First-principles data

According to PBEsol, S substituting for Cl (site 2 of 2) in RbYIn2Cl6 in R3 (1 in 24) (remark: doubtful: a label or description may not fit the structure that was computed) has an average distance from the dopant atom to the nearest neighboring atom of 2.512 Å.